DFT results

formula	case	method	remark	mean F-Zr ICOHP for added F bonded to 2 Zr [eV]	mean ICOBI per F–Zr bond, added F with 2 Zr neighbors
a rearranged form of bare monoclinic ZrO2(001), after replacing 11.2 O per nm² by 2 F each	1.07 nm² cell	r2SCAN+rVV10	a rebuilt layer, which a real surface needn't reach; from a provisional projection	-3.73	0.40